First-principles data

Y4SbTe2S in P2/m | r2SCAN+rVV10 | formation energy from the elements: -1.70 eV per atom
Sc₅MgNi₄ in P4/mmm | DFT-r2SCAN | formation energy from the elements: -0.39 eV per atom
Sc₃RhZn₈ in R3m | DFT-r2SCAN | formation energy from the elements: -0.43 eV per atom
Zr2NbGe6 in C222 | DFT-r2SCAN | formation energy from the elements: -0.46 eV per atom
La4RuPd in C2/c | DFT-r2SCAN | formation energy from the elements: -0.43 eV per atom
La₂RhPdGe₄ in Amm2 | DFT-r2SCAN | formation energy from the elements: -0.91 eV per atom
La9Mg5Ni4 in P4/mmm | DFT-r2SCAN | formation energy from the elements: -0.17 eV per atom
K₂UPu₂Se₆ in C2/m | r2SCAN+rVV10 | formation energy from the elements: -1.74 eV per atom
SrPuO3 in Pnma | DFT-r2SCAN | formation energy from the elements: -3.34 eV per atom
RbCoScS3 in P21/m | DFT-r2SCAN | formation energy from the elements: -1.49 eV per atom
CaAuSn in Pnma | DFT-r2SCAN | formation energy from the elements: -0.80 eV per atom
Ba₆Pt₂P in C2/m | r2SCAN+rVV10 | formation energy from the elements: -0.77 eV per atom
Ca2Au4Al5 in Fmmm | DFT-r2SCAN | formation energy from the elements: -0.59 eV per atom
ScGaF6 in Fm-3m | DFT-r2SCAN | formation energy from the elements: -3.58 eV per atom
La₂RhCu in Amm2 | DFT-r2SCAN | formation energy from the elements: -0.48 eV per atom
Cs₃SmEr₂Se₆ in C2/m | r2SCAN+rVV10 | formation energy from the elements: -2.03 eV per atom
Tm₃Ir₄Ge₁₃ in Pm3̄n | DFT-r2SCAN | formation energy from the elements: -0.50 eV per atom
Y2CO in C2/c | DFT-r2SCAN | formation energy from the elements: -1.96 eV per atom
Na₂CaNpTe₄ in P2/m | r2SCAN+rVV10 | formation energy from the elements: -1.35 eV per atom
Mg₆GaAl in P4/mmm | DFT-r2SCAN | formation energy from the elements: -0.04 eV per atom
RbK₂CoH₆ in Fm3̄m | DFT-r2SCAN | formation energy from the elements: -0.28 eV per atom
YMg2Pd2 in I4/mmm | DFT-r2SCAN | formation energy from the elements: -0.63 eV per atom
BaSrRh₂N₂ in P4̄m2 | DFT-r2SCAN | formation energy from the elements: -0.62 eV per atom
CrNi₂Pt₈ in C2/m | DFT-r2SCAN | formation energy from the elements: -0.16 eV per atom